Calculated properties

Cd2Ag2K2SeS3 (space group P1, no. 1) / optB88-vdW (remark: doubtful: the cell and its end members may not have kept one structure) / mixing energy relative to KAgCdSe2 and KAgCdS2 in the P2/c structure: 1.017 meV atom⁻¹
Cd2Ag2K2Se3S (space group P1, no. 1) / vdW-DF3-opt2 (remark: doubtful: it includes the strain energy of another functional's geometry) / mixing energy relative to KAgCdSe2 and KAgCdS2 in the P2/c structure: 1.307 meV atom⁻¹